{"formula": "Nb-Rh compound Nb3Rh", "sg": "Pm-3n", "case": "Cd substitutional on Rh, 25% Cd doping", "xc": "r2SCAN+rVV10", "density of states N(E) averaged over approximately EF ± 0.4 eV [states/eV per atom]": 0.922}
{"formula": "V2Rh3", "sg": "Immm", "case": "(110) surface, 4.3 Å film", "xc": "r²SCAN", "work function [eV]": 4.73}
{"formula": "Fe-Pt-Pd-Ni compound Fe4PtPd2Ni3", "sg": "P4mm", "xc": "PET-OMat-S (machine-learned potential)", "min. optical phonon freq. at Γ (imag. as negative) [cm⁻¹]": 50.45}
{"formula": "Zn2SnO4 (zinc orthostannate)", "sg": "Cmmm", "case": "(110) face, thickness t = 14.4 Å", "xc": "r²SCAN", "electron affinity (EA) [eV]": 4.87, "experiment": "Zn2SnO4 (Fd-3m): electron affinity 4.33 eV"}